Formula, Case, Theory, Remark, IIR per cell (E ⊥ surface) [km/mol]
otherwise adsorbate-free Si(001)(2×1), "band of the Ge-H stretch of GeH bonded to three Si (2 modes per cell) at the reacting site before the step H* + H* → H2(g) (at neighbouring atoms of two dimers in one row (Ge-H and Ge-H)), 2.4 nm² cell", rev-vdW-DF2, not checked against measurements, 40